{"compound": "clean Ge(100)-p(2×2) with buckled dimers", "system": "O atom (bonded to H and C, and to Ge of the surface) of intact adsorbed EtOH, coverage = 0.78/nm2", "method": "r²SCAN+rVV10", "oxygen–hydrogen bond length [Å]": 0.97, "oxygen–carbon bond length [Å]": 1.46, "oxygen–germanium bond distance to the surface [Å]": 2.12, "z − z(top heavy atom of the adsorbate-free surface) [Å]": 1.3}
{"compound": "α-cristobalite SiO2(101) with 4.9 single silanols per nm²", "system": "Nb atom (bonded to 5 F, and to O of the surface) of intact adsorbed NbF5, coverage 0.61 per nm²", "method": "r²SCAN ΔSCF on r²SCAN+rVV10 geometries", "remark": "not checked against measurements; less sure for a transition metal in a compound", "Nb 3d5/2 initial-state shift vs. Nb bound to 5 F in NbF₅(g) [eV]": -0.27}